Simulation summary

Crystal; System; Method; Remark; Electrostatic potential step (vacuum above minus below) [V]
HfSe2(1L)/Ga2Se3(1L) stack (polar Ga2Se3, α-In2Se3 prototype); 1×1 on 1×1 unit cells, mismatch taken up by the polar layer, its dipole directed away from HfSe2, which is on the side with sixfold coordination; optB86b-vdW; not checked against measurements; -1.130
monolayer GaSe on a polar monolayer of CuBiP2Se6; √3×√3 on 1×1 cells, rotated by 30°, the polar layer strained to fit, the polar layer's dipole away from GaSe, which lies on its side without the Cu; optB86b-vdW; not checked against measurements; -0.323
WSe2(1L)/Ga2Se3(1L) stack (polar Ga2Se3, α-In2Se3 prototype); 30°-twisted 2×2-on-√3×√3 heterostructure, misfit strain in the polar layer, its octahedral side in contact, its dipole directed away from WSe2; rev-vdW-DF2; not checked against measurements; -0.974
HfSe2(1L)/In2S3(1L) stack (polar In2S3, α-In2Se3 prototype); 1×1 on 1×1 unit cells, mismatch taken up by the polar layer, its dipole directed away from HfSe2, which is on the side with sixfold coordination; rev-vdW-DF2; "not checked against measurements; rough, as the gap is nearly or fully closed"; -1.350
an α-In2Se3-type monolayer of In2SeTe2 (Se-In-Te-In-Te from the bottom); the polar form is the one with its fourfold metal below, in the reversed form with its fourfold metal above, on the polar form's lattice; LDA; not checked against measurements; 1.262
SnS2(1L)/Ga2Se3(1L) stack (polar Ga2Se3, α-In2Se3 prototype); 1×1 polar layer strained to the 1×1 SnS2 lattice, with its polarization and tetrahedrally coordinated side toward the overlayer; r²SCAN+rVV10; "not checked against measurements; rough, as the gap is nearly or fully closed"; 0.899
SnS2(1L)/Al2Se3(1L) stack (polar Al2Se3, α-In2Se3 prototype); 1×1 polar layer strained to the 1×1 SnS2 lattice, with its polarization and tetrahedrally coordinated side toward the overlayer; rev-vdW-DF2; "not checked against measurements; rough, as the gap is nearly or fully closed"; 0.939
monolayer GaSe-type AlSe on a polar monolayer of CuInP2Se6; √3×√3 on 1×1 cells, rotated by 30°, the polar layer strained to fit, the polar layer's dipole away from GaSe-type AlSe, which lies on its side without the Cu; HSE06-D3(BJ) on r²SCAN+rVV10 geometries; not checked against measurements; -0.343
monolayer SnSe2 on a polar monolayer of α-In2Se3-type Ga2Se3; 1×1 on 1×1 cells, the polar layer strained to fit, the polar layer's dipole towards SnSe2, which lies on its fourfold side; rev-vdW-DF2; "not checked against measurements; rough, as the gap is nearly or fully closed"; 0.767